| formula | space group | case | functional | remark | result |
|---|---|---|---|---|---|
| surface reaction AlH2F_ads → AlHF_ads + H_ads on single-crystal Rh(111) | - | - | RPBE//rev-vdW-DF2 | this method puts whole depositions too far uphill; a bond is so stretched that an adsorbate may be little more than its pieces | ΔE_rxn (species adsorbed separately) -0.04 eV |
| rutile (titanium(IV) oxide) | - | H at an interstitial site, charge +1, Cs symmetry, local vibrational mode: the 2nd highest of 2, a bend or wag of H across its bond to O | r²SCAN | the perfect host has unstable modes in r2SCAN | mode kinetic energy fraction on the defect H 0.94; fraction of the mode's kinetic energy on one O atom 0.98 Å from the defect H atom 0.03; inclination to the c axis of the motion of the hydrogen atom in the defect 90 ° |
| an extra Li atom in amorphous La2Si2O7 | - | Fermi level at mid-gap | DD-PBE0 on r²SCAN geometries | not checked against measurements; a learned potential made the glass | ground-state charge state 1 e |
| bare Mo(110) | - | surface Mo atom (bonded to 10 Mo, and to O of the adsorbate; 0.1 Å above the adsorbate-free surface's top heavy atom; one of 5 alike) beside reacted MeSO3H (split into CH3OS (on Mo), O (on Mo) and OH (on Mo)), coverage 0.89 per nm² | r²SCAN+rVV10 | other products may be lower | shortest Mo–Mo bond 2.66 angstrom; longest Mo–Mo bond length 3.22 angstrom; Mo(surface)-O(adsorbate) bond distance 2.13 angstrom |
| polar orthorhombic (Pca21) ZrO2 with Gd on 6.25% of the cation sites and compensating vacancies on 1.56% of the O sites | - | (001) film at -2% biaxial strain, one quasi-random Zr30Gd2O63 cell, uniform polarization reversal with oxygen crossing the cation planes, through Pbcm | r²SCAN+rVV10 | this method missed its lab check; real films switch at far lower fields | intrinsic coercive field from the maximum slope of the switching path, forward 15.5 MV/cm; theoretical intrinsic coercivity from the steepest slope of the polarization-reversal path, backward 13.6 MV/cm |
| clean (100)-oriented TiN surface | - | reaction Mo(PhEt)2 → Mo(PhEt)* + PhEt* (Mo(PhEt)2 = bis(ethylbenzene)molybdenum) at a full inhibitor layer of bis(dimethylamino)dimethylsilane (bound by SiMe2(NMe2)2 → SiC4H12N* + C2H6N*; 1.1 per nm²), less one molecule per cell,, 1.78 nm² supercell, gas pressure 10 Pa | transition-state theory on optB88-vdW//r²SCAN+rVV10 | not checked against measurements; from a constrained structure, not a true saddle; with estimated vibrations | log kb (base 10, backward reaction, s⁻¹) at 250 °C 2.2 |
| free-standing Hf0.5Zr0.5O2 slab (parent phase: non-polar orthorhombic Pbcn, orientation: (111), cation layers: 5) | - | indexed using lattice parameters 4.9, 5.7 and 5.2 Å, alternating planes of hafnium and zirconium, uptake of 4 H2O per 48 Å² cell on each face | LDA on r²SCAN+rVV10 geometries | the same calculation in r2SCAN+rVV10 missed its lab check | E_surf (mean of both faces, relative to the crystal and free H2O at 0 K) -0.69 J/m2; adsorption energy per H2O relative to the bare film (negative if favorable) -1.656 eV |
| trinickel silicide | No. 221 | interstitial N diffusion | RPBE + harmonic transition-state theory on rescaled r²SCAN geometries and vibrations | not checked against measurements; reaching this path from the most stable site may cost more | common logarithm of the diffusion constant in m² s⁻¹ at 100 °C -19.4; common logarithm of the diffusion constant in m² s⁻¹ at 400 °C -13.2; common logarithm of the diffusion constant in m² s⁻¹ at 800 °C -10.4; apparent activation energy of the diffusion coefficient at 400 °C 1.03 eV; log10 of the diffusion pre-exponential factor D0 (m²/s) at 400 °C -5.5 |